crystal & symmetry & system & method & remark & result \\
\hline
wurtzite GaN & P63mc & -2% uniaxial strain along [0001] & PET-OMat-S (machine-learned potential) & - & energy relative to the unstrained cell 5.250 meV/atom; uniaxial stress, positive in tension -6.975 GPa \\
rhombohedral GaBAs2 & R3m, #160 & -2.25% biaxial strain in (0001), no Poisson relaxation & LAK & - & energy relative to the unstrained cell 13.71 meV/atom; mean in-plane stress, positive in tension -5.443 GPa \\
rock-salt niobium carbide & Fm-3m, #225 & +2.4% [110] uniaxial strain & PET-OMAD-S (machine-learned potential) & - & energy relative to the unstrained cell 5.753 meV/atom; uniaxial stress, positive in tension 7.229 GPa \\
diamond (carbon) & - & (001)-plane biaxial strain: -1% & PBE+D3(BJ) & - & energy relative to the unstrained cell 4.096 meV/atom; mean in-plane stress, positive in tension -11.70 GPa \\
tetragonal Al2BAs3 & I-4m2, #119 & (110)-plane biaxial strain: -1% & PBEsol+D3(BJ) & - & energy relative to the unstrained cell 1.696 meV/atom; mean in-plane stress, positive in tension -1.434 GPa \\
β-cristobalite silica & I-42d, #122 & (110)-plane biaxial strain: -1.5% & PET-OMAD-S (machine-learned potential) & - & energy relative to the unstrained cell 1.685 meV/atom; mean in-plane stress, positive in tension -1.208 GPa \\
zinc-blende ZnS & F-43m & +2% biaxial strain in the (001) plane, other dimensions held & Stillinger-Weber (force field) & - & energy relative to the unstrained cell 7.470 meV/atom; mean in-plane stress, positive in tension 2.904 GPa \\
trigonal SrGaGeH & P3m1, #156 & (0001)-plane biaxial strain: +2% & PET-MAD-S 1.6 (machine-learned potential) & - & energy relative to the unstrained cell 5.827 meV/atom; mean in-plane stress, positive in tension 2.398 GPa \\
macedonite (lead titanate) & - & (001)-plane biaxial strain: -0.8% & PET-MAD-S 1.6 (machine-learned potential) & - & energy relative to the unstrained cell 0.586 meV/atom; mean in-plane stress, positive in tension -0.825 GPa \\
NaCl-type barium telluride & - & +0.75% [001] uniaxial strain & PET-MAD-S 1.6 (machine-learned potential) & - & energy relative to the unstrained cell 0.533 meV/atom; uniaxial stress, positive in tension 0.504 GPa \\
MgO & Fm-3m & -1% biaxial strain in the (001) plane & rigid-ion Morse (force field) & - & energy relative to the unstrained cell 2.025 meV/atom; mean in-plane stress, positive in tension -3.491 GPa \\
sphalerite zinc selenide & - & -1% [111] uniaxial strain & PBE & - & energy relative to the unstrained cell 0.641 meV/atom; uniaxial stress, positive in tension -0.806 GPa \\
ZnO & F-43m & -2% uniaxial strain along [001] & PBE+D3(BJ) & - & energy relative to the unstrained cell 0.902 meV/atom; uniaxial stress, positive in tension -0.955 GPa \\
zinc-blende indium phosphide & F-43m, #216 & -1.2% [111] uniaxial strain & Vashishta (force field) & - & energy relative to the unstrained cell 1.071 meV/atom; uniaxial stress, positive in tension -1.121 GPa \\
w-BN & P63mc & +3% shear strain between [1-100] and [0001] & PET-OMAD-S (machine-learned potential) & - & energy relative to the unstrained cell 5.096 meV/atom; shear stress 9.199 GPa \\
antifluorite lithium telluride & Fm-3m, #225 & -1.2% [111] uniaxial strain & PET-OMAD-S+D3(BJ) (machine-learned potential) & - & energy relative to the unstrained cell 0.463 meV/atom; uniaxial stress, positive in tension -0.593 GPa \\
half-Heusler YNiSb & - & (001)-plane biaxial strain: +3.6% & PBE & - & energy relative to the unstrained cell 32.56 meV/atom; mean in-plane stress, positive in tension 6.223 GPa \\
indium monotelluride-II & - & (111)-plane biaxial strain: -1% & CHGNet 0.3.0 (machine-learned potential) & - & energy relative to the unstrained cell 0.017 meV/atom; mean in-plane stress, positive in tension -0.013 GPa \\
rhombohedral aluminum carbide & - & +1% biaxial strain in (0001), no Poisson relaxation & MACE-MPA-0 (machine-learned potential) & - & energy relative to the unstrained cell 3.100 meV/atom; mean in-plane stress, positive in tension 4.126 GPa \\
cubic AuGa2 & Fm-3m, #225 & (001)-plane biaxial strain: -1.5% & vdW-DF-C09 & doubtful & energy relative to the unstrained cell 1.783 meV/atom \\
AlBNAs & R3m & -2% uniaxial strain along [0001] & SCAN & - & energy relative to the unstrained cell 5.898 meV/atom; uniaxial stress, positive in tension -7.614 GPa \\
zinc-blende cadmium selenide & F-43m, #216 & (111)-plane biaxial strain: +0.8% & PET-MAD-S 1.6+D3(BJ) (machine-learned potential) & - & energy relative to the unstrained cell 0.931 meV/atom; mean in-plane stress, positive in tension 0.652 GPa \\
B11 ZrAg & - & +3.6% [110] uniaxial strain & PET-MAD-S 1.6 (machine-learned potential) & - & energy relative to the unstrained cell 10.29 meV/atom; uniaxial stress, positive in tension 4.697 GPa \\
zinc-blende aluminum antimonide & - & (110)-plane biaxial strain: +3% & PBE & - & energy relative to the unstrained cell 16.98 meV/atom; mean in-plane stress, positive in tension 2.912 GPa \\